Simulation summary

Within RPBE//r2SCAN+rVV10, the etch step O2(g) → O (on 1 Ir) + O (on 3 Ir) (O2 breaking its O-O bond) on bare Ir(111) (1.02 nm² cell) (remark: not checked against measurements; its electronic state is in doubt) is found to have a reverse barrier of 1.24 eV.
Within hybrid DFT (HSE06), a Se_O center in anatase TiO2 (No. 141) (remark: the host's gap is unsure) is found to have a transition level above valence band (+2/0) of 2.66 eV and a transition level below conduction band (+2/0) of 1.02 eV.
Within PBEsol on HSE06 geometries, Fe on Zr's site in monoclinic ZrO2 (P21/c) (charge -1, spin 5/2, about C1 symmetry, nucleus: Fe with 6 O at 1.96 to 2.34 Å, part of the defect and with the most spin) (remark: transition-metal guests' couplings missed their lab check; the orbital term is left out, and may be large) is found to have an isotropic ⁵⁷Fe hyperfine coupling a of -16.5 MHz and an axial ⁵⁷Fe hyperfine coupling b (A∥ = a + 2b) of 0.06 MHz.
An O atom (bonded to 1 In and 2 Ga at 1.83 to 2.11 Å) in a-InGaZnO (In:Ga:Zn = 1:4:1) (defect-free quenched configuration #2) was studied in r2SCAN with semicore states (remark: such values missed their lab check; a learned potential made the glass), where its quadrupole coupling C_Q of ¹⁷O equals -4.52 MHz.
Within DFT (r2SCAN), an O atom (bonded to 1 In, 1 Ga and 2 Zn at 1.80 to 2.34 Å) in underdense amorphous InGaZnO4 of density 5.24 g/cm³ (defect-free quenched configuration #5) (remark: such values missed their lab check; a learned potential made the glass; the sign means little, as η is near 1) is found to have a quadrupole coupling C_Q of ¹⁷O of 3.41 MHz and a field-gradient asymmetry η of 0.93.
the gas-phase reaction ZnEt2 + NH3 → ZnEt(NH2) + C2H6 was studied in r2SCAN-D4//PBE0-D3(BJ) (remark: not checked against measurements), where its reaction enthalpy at 298 K equals -50.5 kJ/mol.
the product complex of the gas-phase ligand exchange TiF4 + Zn(C2H5)2 → Ti(C2H5)F3 + Zn(C2H5)F (singlet) was studied in r2SCAN-D4//ωB97X-D3(BJ) (remark: not checked against measurements), where its enthalpy at 298 K relative to the separated reactants equals -28.3 kJ/mol.
Within HSE06-D3(BJ), the band of the Al-N stretch of NH2 bonded to Al and Hf (one mode per cell) at the reacting site after the step N-H* + HfCl4 → N-HfCl3* + HCl on AlN(10-10) passivated with one NH2 group on every outermost Al and one H atom on every outermost N (A_cell = 0.9 nm²) (remark: the product may have lower forms; less sure, as it couples to atoms that were held) is found to have a harmonic wavenumber of 636 cm-1.
C in an interstitial site at the commensurate Al3Sc(111)/TaN(0001) interface, TaN in the WC-type structure with N termination (interfacial solute density of one atom per 0.87 nm², 1:4 surface cells in coincidence at 0°, TaN side strained by -1.6% and -1.6%) was studied in DFT (r2SCAN) (remark: not checked against measurements; an idealized interface, with no sites tried inside the TaN), where its segregation energy from an interstitial site in bulk Al3Sc (negative if bound) (most stable site) equals 0.23 eV.
Within rev-vdW-DF2//r2SCAN+rVV10, SiMe3(OMe) adsorbed on fluorinated monoclinic HfO2(-111), with 18.3 F per nm² (coverage 0.76 per nm², intact) (remark: not checked against measurements; the surface is metastable, as it has a lower form; a bond of the surface opens) is found to have an adsorption energy (negative if bound) of -1.09 eV.
The reaction Hf(NMe2)4 → Hf(NMe2)3* + NMe2* (Hf(NMe2)4 = tetrakis(dimethylamido)hafnium) at a full inhibitor layer of bis(dimethylamino)dimethylsilane (bound by SiMe2(NMe2)2 → SiC6H17N2* + ½ H2; 2.0 per nm²) on clean molybdenum (110) surface (supercell area 1.54 nm², p_gas = 10 Pa) was studied in transition-state theory on rev-vdW-DF2//r2SCAN+rVV10 (remark: not checked against measurements; from a constrained structure, not a true saddle; the inhibitors move aside, over an unknown barrier; with estimated vibrations), where its log10 of the rate constant of the reaction from the adsorbed state in s⁻¹ (250 °C) equals -28.9.
An O atom (neighbours Ga at 1.82 Å (which has 4 O), Zn at 1.91 Å (4 O), In at 2.13 Å (6 O)) in a-InGaZnO (In:Ga:Zn = 3:1:2) (defect-free quenched configuration #7) was studied in HSE06 ΔSCF on r2SCAN geometries (remark: not checked against measurements; a learned potential made the glass), where its core-level O 1s binding-energy shift (relative to its element's mean in the defect-free film) equals 0.12 eV.
hexafluorobutadiene adsorbed on bare α-quartz SiO2(0001), closed by siloxane bridges (adsorbed as the whole molecule, 0.70 per square nanometre) was studied in HSE06-D3//r2SCAN+rVV10 (remark: not checked against measurements), where its adsorption energy (negative if bound) equals -0.36 eV.
Within rev-vdW-DF2, CH3C(CH)CH/MoSi2(10-11) (hexagonal phase, Si termination) is found to have a shortest bond from adsorbate C to surface Si of 1.86 Å, a shortest bond from adsorbate C to surface Mo of 2.38 Å, a longest C-H bond length within the adsorbate of 1.10 Å and a longest C-C bond length within the adsorbate of 1.51 Å.
dissociative ionization of gas-phase SiH2FCl by electron impact to give SiHFCl⁺ + H + 2e⁻ was studied in ωB97M-V//ωB97X-D3(BJ) (remark: not checked against measurements), where its thermochemical threshold energy at 0 K equals 11.92 eV.
Within DFT (LDA), AlN (wurtzite), Ca content 25% and Si content 25% of cation sites (unstressed, disorder represented by a single Al24Ca12Si12N48 quasirandom cell) is found to have a static permittivity perpendicular to c (at fixed strain) of 11.39 and a static permittivity along c (at fixed strain) of 12.27.
Within r2SCAN+rVV10, the reaction Si-CH3 + H2O → Si-OH + CH4 of one molecule with one Si-CH3 bond in amorphous hydrogenated silicon carbide (a-SiC:H) containing 42 at.% hydrogen (Si40C44H60 model) (at one 1.89 Å bond picked as typical, with the attacked Si bonded to 4 C, and the leaving C to 3 H and 1 Si at angles of 104°, 109° and 122° to the bond, at the transition state) (remark: the glass is a bond-switching model) is found to have an imaginary wavenumber with the rest of the glass held still of 899 cm-1, a distance from the attacked Si to the leaving C of 2.34 Å, a distance from the attacked Si to the molecule's O of 1.98 Å, a distance from the molecule's O to the transferred H of 1.12 Å and a distance from the leaving C to the transferred H of 1.42 Å.
an O vacancy holding one H in amorphous In-Ga-Zn oxide (In:Ga:Zn = 10:1:1) (charge +1, with H bonded to In at 1.94 Å, In at 1.96 Å, and 2.55 Å from the nearest O) was studied in DFT (r2SCAN) (remark: a learned potential made the glass; this method's wavenumbers just missed their lab check), where its highest harmonic wavenumber of H equals 1306 cm-1 and its Bader charge of H equals -0.45 e.
Within ωB97X-D3(BJ), gaseous InMe(OSiH3)⁻ (singlet, anion of: methyl(siloxo)indium) is found to have a Hirshfeld charge on the In atom of 0.00 e, a Hirshfeld charge on the methyl ligand of -0.39 e and a Hirshfeld charge on the siloxo ligand of -0.61 e.
Within B2GP-PLYP-D3(BJ)//ωB97X-D3(BJ), the gas-phase dissociation Ir(CO)(PH3) → Ir(CO) + PH3 (remark: not checked against measurements) is found to have a bond dissociation energy at 0 K of 1.90 eV.
Within harmonic transition-state theory on RPBE//rev-vdW-DF2, CH3CHCH2(ad) → CH2CHCH2(ad) + H(ad) on Co/Si-terminated CoSi(100) precovered with 15.4 × 10¹⁴ Si atoms/cm² (lateral cell area: 1.17 nm²) (remark: the barrier may be too high, as the path starts above the reactants' lowest state; the surface itself rearranges; the layer rearranges into a higher form than its reference, and a lower one may exist) is found to have a log10 of the reaction probability per collision from the gas (300 °C) of -9.1.
An O atom (bonded to 1 In and 3 Zn; 2.52 Å from the defect) at an O vacancy (charge 0; the missing O was bonded to 1 In and 3 Zn; nearest metals Zn at 1.7 Å, Zn at 1.8 Å, Zn at 2.1 Å, In at 2.2 Å and Zn at 2.9 Å) in amorphous ternary oxide containing indium and zinc in a mole ratio of 1 to 5 was studied in DFT (r2SCAN) (remark: not checked against measurements; a learned potential made the glass; it may ionize in a larger cell; with the core hole its sign may differ), where its initial-state O 1s binding-energy shift (relative to its element's mean in the defect-free film) equals 0.08 eV and its initial-state O 1s binding-energy shift (relative to the same atom without the defect) equals 0.38 eV.
Within rev-vdW-DF2//PBE0-D3(BJ), the gas-phase reaction Si(CH3)3(OH) → Si(CH3)2(OH) + CH3 (remark: not checked against measurements) is found to have a reaction enthalpy at 298 K of 370.2 kJ/mol.
Within PBEsol + defect scattering theory, Cd on W's site in W (Im-3m) (remark: spin-orbit coupling would change it) is found to have a residual resistivity in the dilute limit of 7.68 μΩ cm per at.%.
Within r2SCAN-D4//ωB97X-D3(BJ), dissociative electron attachment to gas-phase Si(SiH3)F2 yielding Si(SiH3)F⁻ + F (remark: not checked against measurements) is found to have a thermochemical threshold energy at 0 K of 4.12 eV.
Within DFT (r2SCAN), amorphous indium gallium zinc oxide (In:Ga:Zn = 2:3:1 in atomic ratio) with interstitial hydrogen (defect charge -1, H bridging Ga and In at 1.59 and 2.16 Å respectively, H to nearest O 2.45 Å) (remark: a learned potential made the glass; this method's wavenumbers just missed their lab check) is found to have a highest harmonic wavenumber of H of 1816 cm-1 and a Bader charge of H of -0.44 e.
Sn substituting for Ga at a prismatic stacking fault (PSF) on (11-20) in GaN (No. 186) (R = 1/2[1-101], q = +1) was studied in DFT (r2SCAN) (remark: not checked against measurements), where its segregation energy (on the site nearest the fault plane, negative if bound) equals -0.038 eV.
the La_Hf defect in a W(110)/monoclinic HfO2(010)/W(110) capacitor (O excess of 5.6 nm⁻²) (2.7 Å from the outermost electrode plane at interface 1, site bonded to 6 O, 9.4×10¹³ cm⁻²) was studied in DFT (r2SCAN) (remark: one site in one model; not checked against measurements), where its formation energy at the electrode's Fermi level (against double hcp La and hcp Hf) equals 0.71 eV.
Within ωB97M-V/C-PCM//B3LYP-D4, the aqueous cleavage of the Ti-N bond of Ti(OOH)(OH)2-NHTi(OH)3 (a cluster model of titanium nitride in peroxide) by acid hydrolysis with H3O⁺ (reactants plus 3 explicit H2O, etchant conc. 1 M, hydrolysis route) (remark: this method missed its lab check; the change with temperature is unreliable; the metal has fewer neighbors than in many solids, so may react far more easily than its film; the metal may hold too few waters; ωB97M-V's barriers on metals are below measured ones; forms with a further bridge, which can be much lower, were left out) is found to have a log10 of the Eyring rate per bond in s⁻¹ (80 °C, 1 mol/L of etchant) of 6.4 and a log10 of the Eyring rate per bond in s⁻¹ (160 °C, 1 mol/L of etchant) of 6.7.
Within PBE0-D3(BJ), the gas-phase reaction GaCl2(OSiH3) → GaCl(OSiH3) + Cl (remark: not checked against measurements) is found to have a bond dissociation enthalpy at 298 K of 401.2 kJ/mol and a reaction entropy at 298 K and 1 bar of 133 J/(mol K).
Within r2SCAN+rVV10//rev-vdW-DF2, the reaction SiBr3* → SiBr2* + Br* on Si-terminated C54-TiSi2(111) (remark: not checked against measurements) is found to have a reaction energy (each species adsorbed separately) of -0.07 eV.
PH3 on clean Al(111) (adsorbed as the whole molecule, 0.91 per square nanometre) was studied in r2SCAN+rVV10, where its deformation energy of the surface equals 0.02 eV, its deformation energy of the adsorbate equals 0.05 eV, its interaction energy of the deformed adsorbate and surface equals -0.52 eV, its nonlocal dispersion term of the adsorption energy equals -0.15 eV, its zero-point energy change on adsorption equals 0.06 eV and its highest harmonic wavenumber of the adsorbate equals 2411 cm-1.